First-principles data

- Cu₂SiTe₃ (100) surface (space group #62): r²SCAN E_surf 0.28 J/m^2